First-principles data

DFT (LDA) run on SrCaAu2Zn2 (P-3m1), (11-20) surface, 6.8 Å film (remark: doubtful: it includes the strain energy of another functional's geometry) finished: surface energy = 1.3 J/m²